When Ge substituting for Ga in a sheet of InGaTe2 (11.1% Ge) is calculated with r2SCAN meta-GGA (remark: doubtful), the net spin moment of the cell is 0.500 μB and the largest spin moment on one atom is 0.060 μB. We ran DFT (PBE) on a Sb dopant on a Zn site in NaYZnN₂ [I4mm, no. 107] (1 out of 5) and found that its net spin moment of the cell is 0.970 μB and its largest spin moment on one atom is 0.132 μB.